Simulation summary

Within GGA-PBEsol, the (11-20) surface of CSi3 [P3m1] (6.7 Å film) is found to have an E_surf of 0.8 J/m². the (100) alpha-Nb₂C surface [Pnma, No. 62] (16.3 Å film) was studied in PET-MAD-S 1.6 (machine-learned potential), where its E_surf equals 3.2 J/m². Within GGA-PBEsol, the (001) CoNi₂Si₆ surface [Immm, No. 71] (22.7 Å film) is found to have an E_surf of 1.6 J/m². Within PBE+D3(BJ), the (010) Ga₂AlP₃ surface [Imm2, No. 44] (5.8 Å film) (remark: doubtful: it includes the strain energy of another functional's geometry) is found to have an E_surf of 1.0 J/m². The (001) surface of RuO2 [P42/mnm] (6.2 Å film) was studied in GGA-PBE, where its E_surf equals 1.6 J/m². the (110) CoCu₂ surface [I4/mmm, No. 139] (5.2 Å film) was studied in GGA-PBEsol, where its E_surf equals 2.2 J/m². Within GGA-PBEsol, the (101̄0) Zr₂InC MAX phase surface (14.4 Å film) is found to have an E_surf of 2.4 J/m². Within GGA-PBE, the (112̄0) AgCuI₂ surface [P3m1, No. 156] (10.8 Å film) (remark: doubtful: it includes the strain energy of another functional's geometry) is found to have an E_surf of 0.1 J/m². Within r2SCAN+SOC, the (11-20) surface of BaSi2 [P6/mmm] (12.3 Å film) (remark: doubtful: it includes the strain energy of another functional's geometry) is found to have an E_surf of 0.3 J/m². Within r²SCAN, the (112̄0) NbWCN surface [P3m1, No. 156] (7.3 Å film) is found to have an E_surf of 3.5 J/m². Within r²SCAN, the (112̄0) NiAs-type NiBi surface [P6₃/mmc, No. 194] (4.1 Å film) is found to have an E_surf of 0.6 J/m². The (001) surface of Fe [Fm-3m] (18.7 Å film) was studied in r2SCAN+rVV10 (remark: doubtful: it includes the strain energy of another functional's geometry), where its E_surf equals 4.0 J/m². In the lab, Fe (δ, Im-3m) shows a mean surface energy of 2.22 J/m² (high temperature, near melting point). The (010) surface of MgGeP2 [Pna21] (4.1 Å film) was studied in GGA-PBE, where its E_surf equals 0.5 J/m². Within MACE-MPA-0 (machine-learned potential), the (110) ordered Mg₀.₅Cd₀.₂₅Zn₀.₂₅O surface [P4mm, No. 99] (4.4 Å film) is found to have an E_surf of 0.6 J/m². the (0001) hcp Rh surface [P6₃/mmc, No. 194] (13.2 Å film) was studied in GGA-PBE, where its E_surf equals 2.0 J/m². The (10-10) surface of hcp Ni [P63/mmc] (17.2 Å film) was studied in LDA (remark: doubtful: it includes the strain energy of another functional's geometry), where its E_surf equals 2.5 J/m². Experiment gives Ni (Fm-3m) a mean surface energy of 2.28 J/m² (crystal-vapor). The (11-20) surface of HfZrC2 [R-3m] (4.9 Å film) was studied in GGA-PBEsol, where its E_surf equals 3.8 J/m². Within GGA-PBE, the (112̄0) TiIn surface [P6̄m2, No. 187] (9.3 Å film) is found to have an E_surf of 1.0 J/m². Within SevenNet-l3i5 (machine-learned potential), the (110) RuNiAl₂ surface [P4/mmm, No. 123] (8.4 Å film) is found to have an E_surf of 1.8 J/m². Within r²SCAN, the (100) beta-GeTe surface (12.0 Å film) (remark: doubtful: it includes the strain energy of another functional's geometry) is found to have an E_surf of 0.1 J/m². the (112̄0) ordered Ga₀.₆Al₀.₄As surface [R3m, No. 160] (4.1 Å film) was studied in GGA-PBE, where its E_surf equals 0.5 J/m². the (110) L10 NiPd surface [P4/mmm, No. 123] (3.8 Å film) was studied in MEAM (force field), where its E_surf equals 1.7 J/m². Within GGA-PBE, the (110) B2 TiRu surface [Pm3̄m, No. 221] (12.9 Å film) (remark: doubtful: it includes the strain energy of another functional's geometry) is found to have an E_surf of 2.6 J/m². Within LDA, the (101̄0) Mg₂PtSi surface [P6₃/mmc, No. 194] (7.4 Å film) (remark: doubtful: it includes the strain energy of another functional's geometry) is found to have an E_surf of 1.7 J/m².